First-principles data

According to DFT-PBE, ZrTi2VC2N2 (space group P2/m) has a density of states within about 0.4 eV of the Fermi level of 0.416 states/eV per atom and an energy of mixing from Ti3VC2N2 and Zr3VC2N2 in the R-3m structure of 42.96 meV/atom.
According to DFT-PBEsol, a neutral N interstitial in PtAu (space group R-3m) (32-atom cell) has a density of states within about 0.4 eV of the Fermi level of 0.556 states/eV per atom.
At the r²SCAN+rVV10 level, In6Te7Se (space group R3m) (far pair) (remark: doubtful) shows a density of states within about 0.4 eV of the Fermi level of 0.219 states/eV per atom.
According to DFT-PBE, Nb4CN3 (space group Pm-3m) has a density of states within about 0.4 eV of the Fermi level of 0.488 states/eV per atom.
At the r²SCAN+D3(BJ) level, Sn4S4SeTe3 (space group R3m) shows a density of states within about 0.4 eV of the Fermi level of 0.224 states/eV per atom.
According to DFT-r2SCAN, TiSn3S4Se4 (space group C2/m) (remark: doubtful: the average over energy may be far from the value at the Fermi level itself, and can even change the other way) has a density of states within about 0.4 eV of the Fermi level of 0.157 states/eV per atom.
At the rVV10 level, WVS3Se (space group P3m1) shows a density of states within about 0.4 eV of the Fermi level of 0.270 states/eV per atom, a spin polarisation near the Fermi level of -16.64 % and a largest spin moment on one atom of 0.755 μB.
According to DFT-r2SCAN, ScTaRu2Si2 (space group Pmn21) has a density of states within about 0.4 eV of the Fermi level of 0.430 states/eV per atom.
According to LDA (VWN), SnSiGe2 (space group P63mc) (under +0.8% of biaxial strain in the (0001) plane (on the ordered crystal's own axes)) has a density of states within about 0.4 eV of the Fermi level of 0.088 states/eV per atom.
At the r²SCAN+rVV10 level, Zr2Pt3S3Se7 (space group P3m1) shows a density of states within about 0.4 eV of the Fermi level of 0.112 states/eV per atom.
According to vdW-DF-cx, Si2CGe (space group P3m1) has a density of states within about 0.4 eV of the Fermi level of 0.215 states/eV per atom.
At the DFT-r2SCAN level, CdIrO3 (space group Cmcm) shows a density of states within about 0.4 eV of the Fermi level of 0.323 states/eV per atom, a spin polarisation near the Fermi level of -54.54 % and a largest spin moment on one atom of 0.612 μB.
At the DFT (LDA) level, iron substituting for lithium in LiTi2O4 (space group I4_1/amd) (substituted fraction x = 1/4) shows a density of states within about 0.4 eV of the Fermi level of 0.525 states/eV per atom, a spin polarisation near the Fermi level of -31.44 %, a net spin moment of the cell of 2.863 μB and a largest spin moment on one atom of 3.325 μB.
According to DFT-r2SCAN, SrAuSi3 (space group I4mm) has a density of states within about 0.4 eV of the Fermi level of 0.250 states/eV per atom.
At the DFT-PBEsol level, a neutral lithium-on-platinum antisite defect (site 1 of 3) in Li4Pt3Pd3B2 (space group P2_1) (supercell of 24 atoms) shows a density of states within about 0.4 eV of the Fermi level of 0.293 states/eV per atom.
At the DFT-PBEsol level, Mn6CuAlC2 (space group P4/mmm) shows a density of states within about 0.4 eV of the Fermi level of 0.870 states/eV per atom, a spin polarisation near the Fermi level of -12.22 % and a largest spin moment on one atom of 2.241 μB.
According to GFN1-xTB (tight binding), a neutral vacancy on the selenium sublattice (site 1 of 4) in NbMoSe4 (space group P-3m1) (supercell of 36 atoms) has a density of states within about 0.4 eV of the Fermi level of 0.577 states/eV per atom.
At the PBE+D3(BJ) level, arsenic substituting for sulfur (site 5 of 8) in NbWMo2S8 (space group P1) (substituted fraction x = 1/24) (remark: doubtful) shows a density of states within about 0.4 eV of the Fermi level of 0.299 states/eV per atom.
At the SCAN level, Nb3Mo3N4 (space group P4mm) shows a density of states within about 0.4 eV of the Fermi level of 0.334 states/eV per atom.
According to DFT-PBEsol, ruthenium substituting for nickel in L12-ordered NiPt3 (substituted fraction x = 1/8) has a density of states within about 0.4 eV of the Fermi level of 1.444 states/eV per atom, a spin polarisation near the Fermi level of -22.62 % and a largest spin moment on one atom of 0.839 μB.
At the DFT-PBEsol level, TaNbW5Mo (space group R3m) shows a density of states within about 0.4 eV of the Fermi level of 0.444 states/eV per atom.
According to PW91, a neutral Si vacancy (site 2 of 5) in Si7C (space group Amm2) (32-atom cell) has a density of states within about 0.4 eV of the Fermi level of 0.168 states/eV per atom.
According to DFT-PBE, boron substituting for carbon (site 1 of 2) in Ti5Al2C3 MAX phase (doped with 11.1% boron) has a density of states within about 0.4 eV of the Fermi level of 0.381 states/eV per atom.
At the DFT-r2SCAN level, oxygen substituting for nitrogen (next to 6 Ti) in ordered Zr0.4Ti0.6N (space group R-3m) (doped with 5% oxygen) shows a density of states within about 0.4 eV of the Fermi level of 0.379 states/eV per atom.
According to DFT-PBE, a neutral vacancy on the hafnium sublattice in ordered Hf0.5Zr0.5C (space group R-3m) (+1% equibiaxial strain in (0001) ∥ cubic {111}, supercell size: 32 atoms) has a density of states within about 0.4 eV of the Fermi level of 0.300 states/eV per atom.
According to DFT-r2SCAN, a neutral Si vacancy in YTiSi (space group P4/nmm) (24-atom cell) has a density of states within about 0.4 eV of the Fermi level of 0.642 states/eV per atom, a spin polarisation near the Fermi level of -6.66 % and a largest spin moment on one atom of 0.766 μB.
According to WC, ScNi3 (space group Pm-3m) has a density of states within about 0.4 eV of the Fermi level of 0.951 states/eV per atom, a spin polarisation near the Fermi level of -26.06 % and a largest spin moment on one atom of 0.224 μB.
According to DFT-PBEsol, Sn substituting for C in CSi2 (space group P-3m1) (1 in 8) has a density of states within about 0.4 eV of the Fermi level of 0.188 states/eV per atom.
According to DFT-PBEsol, aluminum substituting for tin (next to 4 Sn) in ordered Sn0.3Si0.7 (space group I-4m2) (doped with 16.7% aluminum) has a density of states within about 0.4 eV of the Fermi level of 0.144 states/eV per atom.
At the PBE+D3 level, Cd5ZnP2As2 (space group Cmmm) shows a density of states within about 0.4 eV of the Fermi level of 0.083 states/eV per atom.
According to DFT (LDA), chlorine substituting for sulfur (site 3 of 4) in Mo4S4SeTe3 (space group P3m1) (doped with 8.33% chlorine) (remark: doubtful) has a density of states within about 0.4 eV of the Fermi level of 0.163 states/eV per atom.
According to WC, Hf2CN (space group P4/mmm) has a density of states within about 0.4 eV of the Fermi level of 0.229 states/eV per atom.